First-principles data

formula	system	method	remark	A_iso(¹⁹⁷Au) [MHz]	dipolar part T of the ¹⁹⁷Au hyperfine coupling (A∥ = a_iso + 2T) [MHz]
Si-I	Au_{Si}-Fe_{i} associate, charge -1, spin 2, about Cs symmetry, nucleus: Au with 4 Si at 2.32 to 2.44 Å and 1 Fe at 2.53 Å, part of the defect, 2.53 Å from the atom with the most spin	DD-PBE0 on HSE06 geometries	transition-metal guests' couplings missed their lab check; the ground state is unsure	1.80	1.88
rutile GeO2	Au_{Ge} center, charge -1, spin 1, about D2h symmetry, nucleus: Au with 6 O at 2.07 to 2.08 Å, part of the defect and with the most spin	HSE06 hybrid DFT	transition-metal guests' couplings missed their lab check; the orbital term is left out, and may be large	-142	-2.34